Computed values

At the DFT (PBEsol) level, a Ge substitutional on Nb (Ge_Nb) in rhombohedral perovskite KNbO3 (1-in-7 replacement) (remark: doubtful) shows a total spin magnetic moment of the cell of 0.180 Bohr magnetons and a largest atomic spin magnetic moment of 0.009 Bohr magnetons.
According to r2SCAN meta-GGA, a neutral O vacancy (next to 3 Ti and 1 V) in Ti2VO5 in C2/c (32-atom cell) has a total spin magnetic moment of the cell of 12 Bohr magnetons and a largest atomic spin magnetic moment of 2.013 Bohr magnetons.
According to DFT (PBEsol), a Te substitutional on I (Te_I) (site 2 of 3) in Zr2I5Cl in Amm2, orthorhombic (20% Te substitution) (remark: doubtful) has a total spin magnetic moment of the cell of 0.500 Bohr magnetons and a largest atomic spin magnetic moment of 0.122 Bohr magnetons.
At the DFT (PBEsol) level, O substituting for F (site 2 of 2) in Sr2ZnTe2F2 in P-4m2 (1 in 8) shows a total spin magnetic moment of the cell of 1 Bohr magnetons and a largest atomic spin magnetic moment of 0.073 Bohr magnetons.
At the TM level, a Sc substitutional on Ba (Sc_Ba) in Ba2LaRuO6 in P-1, triclinic (1-in-6 replacement) (remark: not the ground state) shows a total spin magnetic moment of the cell of 8 Bohr magnetons and a largest atomic spin magnetic moment of 1.872 Bohr magnetons.
At the DFT (PBEsol) level, a Sb substitutional on S (Sb_S) (site 1 of 2) in Cd2SSe in I2_12_12_1, orthorhombic (1-in-8 replacement) (remark: doubtful) shows a total spin magnetic moment of the cell of 0.116 Bohr magnetons and a largest atomic spin magnetic moment of 0.034 Bohr magnetons.
At the TM level, V substituting for Pb in PbSe2 in I4/mcm (25% V) (remark: doubtful: the moment doesn't fit the electron count, so bands are partly filled on this k-mesh) shows a total spin magnetic moment of the cell of 2.704 Bohr magnetons and a largest atomic spin magnetic moment of 2.218 Bohr magnetons.
According to DFT-LDA, a Te substitutional on Ag (Te_Ag) in chalcopyrite AgGaS2 in I-42d, tetragonal (25% Te substitution) (remark: doubtful: the moment doesn't fit the electron count, so bands are partly filled on this k-mesh) has a total spin magnetic moment of the cell of 0.771 Bohr magnetons and a largest atomic spin magnetic moment of 0.217 Bohr magnetons.
According to MS1, a Cu substitutional on W (Cu_W) in scheelite-type BaWO4 (12.5% Cu substitution) has a total spin magnetic moment of the cell of 5 Bohr magnetons and a largest atomic spin magnetic moment of 0.992 Bohr magnetons.
At the WC level, a Li substitutional on Na (Li_Na) (11-fold site) in Na3CoO2 in P4_2/mnm, tetragonal (1-in-24 replacement) shows a total spin magnetic moment of the cell of 16 Bohr magnetons and a largest atomic spin magnetic moment of 1.686 Bohr magnetons.
According to DFT (PBEsol), a neutral Co vacancy in TiCoAgAl in P4mm (32-atom cell) (remark: doubtful) has a total spin magnetic moment of the cell of 2.428 Bohr magnetons.
At the r²SCAN+D3(BJ)-ATM level, a Ti substitutional on Nb (Ti_Nb) in ZrNb3O6 in R-3, rhombohedral (1-in-12 replacement) shows a total spin magnetic moment of the cell of 1 Bohr magnetons and a largest atomic spin magnetic moment of 0.272 Bohr magnetons.
At the vdW-DF level, a Na substitutional on Sr (Na_Sr) (site 2 of 2) in Sr4RuGaO8 in Cmmm, orthorhombic (25% Na substitution) (remark: not the ground state) shows a total spin magnetic moment of the cell of 2 Bohr magnetons and a largest atomic spin magnetic moment of 1.218 Bohr magnetons.
At the DFT (PBEsol) level, a neutral As-site vacancy (V_As) in Li3As in P6_3/mmc, hexagonal (simulation box of 24 atoms) (remark: doubtful: the moment doesn't fit the electron count, so bands are partly filled on this k-mesh) shows a total spin magnetic moment of the cell of 0.800 Bohr magnetons and a largest atomic spin magnetic moment of 0.013 Bohr magnetons.
According to r2SCAN meta-GGA, a neutral Ga-site vacancy (V_Ga) (site 3 of 3) in In5Ga3P4As4 in Cm, monoclinic (simulation box of 32 atoms) (remark: doubtful: the moment doesn't fit the electron count, so bands are partly filled on this k-mesh) has a total spin magnetic moment of the cell of 1.116 Bohr magnetons and a largest atomic spin magnetic moment of 0.203 Bohr magnetons.
At the optB88-vdW level, a Pb substitutional on Y (Pb_Y) (6-fold site) in X2-Y2SiO5 (1-in-8 replacement) shows a total spin magnetic moment of the cell of 0.999 Bohr magnetons and a largest atomic spin magnetic moment of 0.246 Bohr magnetons.